First-principles data

LAK with a full core hole on r²SCAN geometries run on a-GaZnO (Ga:Zn = 5:1), O atom (neighbours Ga at 1.83 Å (which has 4 O), Ga at 1.84 Å (4 O), Zn at 2.00 Å (4 O)), no defects, quench #5, broadening = 1 eV, energy calibrated to expt. ZnO peak (remark: not checked against measurements; a learned potential made the glass) finished: O K-edge absorption cross section at the 1st of 2 peaks = 1.16 Mb, cross section at the 2nd of 2 maxima in the O K-edge NEXAFS = 0.99 Mb
r²SCAN with half a core hole run on reduced-density amorphous InGaZnO4 (ρ = 4.75 g cm⁻³), O atom (neighbours In at 2.06 Å (which has 5 O), In at 2.09 Å (5 O), In at 2.13 Å (6 O)), defect-free, quenched sample 3, rearranged to a lower-energy structure, broadened by 1 eV, energy axis aligned to the experimental ZnO peak (remark: not checked against measurements; a learned potential made the glass) finished: O K-edge absorption cross section at the 1st of 2 peaks = 1.10 Mb, cross section at the 2nd of 2 maxima in the O K-edge NEXAFS = 0.78 Mb
r²SCAN with a full core hole run on amorphous In-Ga-Zn oxide (In:Ga:Zn = 2:1:1), O atom (neighbours Ga at 1.83 Å (which has 4 O), Zn at 2.04 Å (4 O), In at 2.13 Å (5 O), Zn at 2.32 Å (4 O); 2.01 Å from the defect) at an O vacancy (charge +2; the missing O was bonded to 1 In, 1 Ga and 2 Zn; nearest metals Zn at 1.9 Å, In at 2.4 Å, Zn at 2.8 Å, Ga at 2.8 Å and Ga at 3.6 Å), 1 eV broadening, energy scale calibrated to ZnO's measured peak (remark: not checked against measurements; a learned potential made the glass; includes a lasting rearrangement of the glass) finished: O K-edge peak absorption cross section (single peak) = 1.25 Mb
LAK with a full core hole on r²SCAN geometries run on amorphous In-Ga-Zn oxide (In:Ga:Zn = 2:1:3), O atom (neighbours In at 2.14 Å (which has 5 O), In at 2.24 Å (6 O), In at 2.26 Å (5 O), In at 2.30 Å (6 O)), defect-free, quenched sample 4, 1 eV broadening, energy scale calibrated to ZnO's measured peak (remark: not checked against measurements; a learned potential made the glass) finished: O K-edge absorption cross section at the 1st of 3 peaks = 1.33 Mb, cross section at the 2nd of 3 maxima in the O K-edge NEXAFS = 0.71 Mb, σ_peak (O K-edge XAS, peak 3 of 3) = 0.43 Mb
r²SCAN with a full core hole run on amorphous In-Ga-Zn oxide (In:Ga:Zn = 2:3:1), O atom (neighbours In at 2.08 Å (which has 5 O), In at 2.08 Å (6 O), Zn at 2.15 Å (5 O), In at 2.50 Å (5 O); 3.76 Å from the defect) at an O vacancy (charge 0; the missing O was bonded to 3 In and 1 Ga; nearest metals In at 1.7 Å, In at 2.3 Å, Ga at 2.5 Å, Ga at 2.8 Å and In at 2.8 Å), 1 eV broadening, energy scale calibrated to ZnO's measured peak (remark: not checked against measurements; a learned potential made the glass) finished: O K-edge absorption cross section at the 1st of 2 peaks = 0.68 Mb, cross section at the 2nd of 2 maxima in the O K-edge NEXAFS = 0.78 Mb
LAK with a full core hole on r²SCAN geometries run on amorphous In-Ga-Zn-O (In:Ga:Zn = 1:4:1), O atom (neighbours Ga at 1.89 Å (which has 4 O), Ga at 1.89 Å (4 O), In at 2.27 Å (5 O), Zn at 2.43 Å (5 O)), no defects, quench #2, broadening = 1 eV, energy calibrated to expt. ZnO peak (remark: not checked against measurements; a learned potential made the glass) finished: O K-edge peak absorption cross section (single peak) = 1.39 Mb
r²SCAN with half a core hole run on a-InGaO (In:Ga = 1:5), mean spectrum of 8 random O atoms, no defects, quench #7, broadening = 1 eV, energy calibrated to expt. ZnO peak (remark: not checked against measurements; a learned potential made the glass) finished: O K-edge absorption cross section at the 1st of 2 peaks = 0.98 Mb, cross section at the 2nd of 2 maxima in the O K-edge NEXAFS = 0.90 Mb